scandium nickel boride Sc3Ni7B2 (space group No. 12), Co_Ni (site 3 of 3), 1 of 21 replaced by r2SCAN → electronic DOS in a window of about ±0.4 eV centered on the Fermi energy 0.528 states/eV per atom
scandium carbide Sc4C3 (space group No. 220), Pt_Sc, 1 of 16 replaced by HSE06 → calculated widest DOS gap near the Fermi level EF 0.495 eV, calculated HOMO-LUMO energy gap ΔEHL 0.000 eV
BaSnS3 (space group Pnma), (001) surface, 14.5 Å film by LDA (remark: doubtful: it includes the strain energy of another functional's geometry) → surface formation energy 0.74 J m-2
barium titanium nickel arsenide BaTiNiAs2 (space group No. 119), neutral Va_As, simulation box of 25 atoms by r2SCAN → mean outward displacement of first-shell atoms from the defect site -0.208 Å, greatest distance moved by any host atom 0.400 Å
RuIr3Pt2Ni2Si8 (space group No. 8) by r2SCAN → electronic DOS in a window of about ±0.4 eV centered on the Fermi energy 0.292 states/eV per atom, mixing energy relative to Ir2PtNiSi4 and Ru2PtNiSi4 in the Amm2 structure -6.774 meV atom⁻¹
barium scandium aluminum oxide Ba3ScAlO6 (space group No. 63) by SevenNet-0 (machine-learned potential) → arithmetic mean of the Voigt and Reuss shear moduli 43.88 GPa, E_VRH 114.0 GPa, maximum phonon frequency at Γ (simulation cell) 626.6 1/cm, mixing energy relative to Ba3Al2O6 and Ba3Sc2O6 in the I4/mmm structure -15.87 meV atom⁻¹, isotropic Poisson ratio (VRH) 0.299, aggregate compressional wave velocity VP 5.312 km/s
BaMg2Au intermetallic (space group No. 63), (001) surface plane, film thickness 4.2 Å by PBEsol → electronic DOS in a window of about ±0.2 eV centered on the Fermi energy 0.912 states/eV per atom
RuBiPb intermetallic (space group No. 43) by optB88-vdW → electronic DOS in a window of about ±0.4 eV centered on the Fermi energy 0.740 states/eV per atom
Ta3W5 intermetallic (space group No. 123), (110) surface plane, film thickness 11.3 Å by r2SCAN → surface formation energy 3.24 J m-2
CdHgSeTe (space group No. 156) by HSE06 → calculated HOMO-LUMO energy gap ΔEHL 0.133 eV
TaNbW2 intermetallic (space group No. 123), Ti_Nb, 1 of 8 replaced by r2SCAN → unit-cell edge length a 3.222 Å, lattice parameter c 6.450 Å, ⟨d⟩ from the doped site to its 8 NNs 2.792 Å, ΔV_atom/V_atom -0.302 %
Li2InSbSe4(100) (space group No. 119), film thickness 11.1 Å by r2SCAN → ionisation energy 4.80 eV
WMo2Al intermetallic (space group No. 131), neutral O_i, 32-atom simulation cell, with respect to the elemental phases by HSE06 (remark: doubtful: it includes the strain energy of another functional's geometry) → E_form 0.51 eV
Sc3PdCu8 intermetallic (space group No. 156), neutral Pd_Sc (next to 12 Cu and 4 Sc), simulation box of 36 atoms by PBEsol → electronic DOS in a window of about ±0.4 eV centered on the Fermi energy 0.578 states/eV per atom
Zn6S5Se (space group C222), Ag substituting for Zn (next to 4 S), 1 in 12 by HSE06 (remark: doubtful: a missing or small moment may come from starting with too little spin, or none) → calculated widest DOS gap near the Fermi level EF 2.706 eV, total magnetization of the cell 0.000 Bohr magnetons, maximum local spin moment 0.000 Bohr magnetons
gold indium antimonide Au5In2Sb2 (space group No. 164), (11-20) surface plane, film thickness 8.2 Å by BEEF-vdW (remark: doubtful: it includes the strain energy of another functional's geometry) → surface formation energy 0.46 J m-2
silver gallium telluride (AgGaTe2) (space group No. 14), (010) surface plane, film thickness 8.2 Å by HSE06 → mean nearest-neighbour (NN) spacing 2.630 Å, film thickness t from the outermost nuclear positions 7.171 Å, smallest interatomic separation 2.512 Å
Mg3YSc3 intermetallic, (0001) surface slab, thickness t ≈ 13 Å (ordered-cell indices), In substitution at the outermost Mg sites by PBEsol → mean nearest-neighbour (NN) spacing 3.048 Å, vertical distance between the top and bottom atoms 10.78 Å, first-neighbor distance from a substitutional site to the film's host atoms 2.978 Å
tungsten vanadium oxide WVO4 (space group No. 31), (100) surface plane, film thickness 5.6 Å by PBEsol+DMFT → largest long-lived d-shell local moment in the paramagnetic state 1.918 Bohr magnetons, largest instantaneous d-electron local moment 2.177 Bohr magnetons
YPo (space group Fm-3m), neutral Y-on-Po antisite, 32-atom cell by r2SCAN+SOC → electronic DOS in a window of about ±0.4 eV centered on the Fermi energy 0.714 states/eV per atom
Ba2CdBi2 intermetallic (space group No. 36), (100) surface plane, film thickness 7.5 Å by r2SCAN → calculated electronic band gap 0.46 eV
FeCl3 (space group P1), Te substituting for Cl (site 3 of 6), 1 in 24 by rVV10 → calculated widest DOS gap near the Fermi level EF 0.233 eV, calculated HOMO-LUMO energy gap ΔEHL 0.176 eV
BaCoO3 (space group Cmcm), (100) surface, 5.7 Å film by HSE06 → calculated electronic band gap 2.36 eV
NbW2MoS8 (space group Pmm2), neutral S-on-W antisite (site 1 of 2), 24-atom cell, from the pure elements by HSE06+D3(BJ) (remark: doubtful: it includes the strain energy of another functional's geometry) → E_form 5.91 eV
Nb14MoIn intermetallic (space group No. 123), vanadium-for-Nb substitution (site 2 of 5), 1 of 28 replaced by r2SCAN → unit-cell edge length a 6.584 Å, lattice parameter c 6.614 Å, ⟨d⟩ from the doped site to its 8 NNs 2.865 Å, ΔV_atom/V_atom -0.774 %
beryllium mercury zinc sulfide Be2HgZnS4 (space group No. 8) by PBEsol → average electron effective mass 0.21 m_0
calcium antimonide CaSb (space group No. 194), (10-10) surface plane, film thickness 12.3 Å by PBEsol+D3(BJ) → calculated electronic band gap 0.00 eV
zirconium gallium carbide Zr2GaC (space group No. 160) by HSE06 (remark: doubtful: it includes the strain energy of another functional's geometry) → E_f -0.85 eV/atom
scandium bismuth oxide ScBiO3 (space group No. 14), (001) surface plane, film thickness 3.8 Å by r2SCAN → electron affinity χ 1.82 eV
Hf2Ga2Al intermetallic (space group No. 43), (100) surface plane, film thickness 11.6 Å by r2SCAN → electronic DOS in a window of about ±0.2 eV centered on the Fermi energy 0.532 states/eV per atom
Ag4CdGe2S7 (space group Cc), Cl substituting for S (site 6 of 7), 1 in 14 by SOGGA11 → total magnetization of the cell 1 Bohr magnetons, maximum local spin moment 0.216 Bohr magnetons
NbW intermetallic (space group No. 65) by r2SCAN+rVV10 → average volume per atom 16.7 Å³ per atom